When ZrC (Fm-3m) is measured, the zone-centre TO phonon is 13 THz (zone-centre optical mode, TO and LO not distinguished). According to HSEsol, rock-salt zirconium carbide (remark: without LO-TO splitting) has a maximum zone-center phonon frequency (no LO-TO splitting) of 423 cm-1.
At the DFT-HSE06 level, Mn2Ge (space group P63/mmc) (+4.5% shear strain between [0001] and [11-20]) (remark: doubtful; without LO-TO splitting) shows a maximum zone-center phonon frequency (no LO-TO splitting) of 223 cm-1.
According to MACE-MPA-0 (machine-learned potential), hexagonal Ag4CuAl5 (space group P-6m2) (remark: without LO-TO splitting) has a maximum zone-center phonon frequency (no LO-TO splitting) of 271 cm-1.
According to DFT (LDA), trigonal TaO2 (tantalum dioxide) (space group P-3m1) (remark: without LO-TO splitting) has a maximum zone-center phonon frequency (no LO-TO splitting) of 600 cm-1.
According to CAM-B3LYP, CdAlSbSe (space group R3m) (-1% biaxial strain in the (0001) plane) (remark: without LO-TO splitting) has a maximum zone-center phonon frequency (no LO-TO splitting) of 349 cm-1.
According to DFT-PBEsol, tetragonal HfPt2Au (space group I4/mmm) ((001) in-plane biaxial strain of -0.5%) (remark: without LO-TO splitting) has a maximum zone-center phonon frequency (no LO-TO splitting) of 152 cm-1.
At the PET-OMat-S+D3(BJ) (machine-learned potential) level, monoclinic HfSnSSe3 (space group Cm) (remark: without LO-TO splitting) shows a maximum zone-center phonon frequency (no LO-TO splitting) of 286 cm-1.
According to MACE-MPA-0 (machine-learned potential), tetragonal Ag2TeI4 (space group I4/m) ((100) in-plane biaxial strain of +0.8%) (remark: without LO-TO splitting) has a maximum zone-center phonon frequency (no LO-TO splitting) of 130 cm-1.
At the DFT-PBEsol level, tetragonal KCoO2 (space group P4/nmm) ((001) in-plane biaxial strain of -1%) (remark: not the ground state; without LO-TO splitting) shows a maximum zone-center phonon frequency (no LO-TO splitting) of 736 cm-1.
According to rVV10, rhombohedral InPbTe (space group R-3m) (remark: without LO-TO splitting) has a maximum zone-center phonon frequency (no LO-TO splitting) of 155 cm-1.
At the DFT (LDA) level, tetragonal ordered Cs1.5Rb0.5Se (space group P-4m2) (under 0.5 GPa pressure) (remark: without LO-TO splitting) shows a maximum zone-center phonon frequency (no LO-TO splitting) of 117 cm-1.
According to MACE-MPA-0+D3(BJ) (machine-learned potential), In4AsPSb2 (space group I-4) (+2% uniaxial strain along [001], other dimensions held) (remark: without LO-TO splitting) has a maximum zone-center phonon frequency (no LO-TO splitting) of 301 cm-1.